- gaseous SiCl(OEt)⁺, doublet, cation of: chloro(ethoxo)silicon: ωB97X-D3(BJ) Hirshfeld charge q(Si) 0.73 e, Hirshfeld charge q(Cl) 0.11 e, Hirshfeld charge on the ethoxy ligand 0.16 e, Si Hirshfeld spin population 0.68, Cl Hirshfeld spin population 0.16, Hirshfeld spin on the OEt group 0.16
- Al(CH₂CHCH₂)(C₂H₅)(a) → Al(C₂H₅)(a) + CH₂CHCH₂(a), RhAl(110), Al/Rh termination: harmonic transition-state theory on RPBE//rev-vdW-DF2 log10 of the reverse rate constant in s⁻¹ at 300 °C, per site at unit coverages 6.1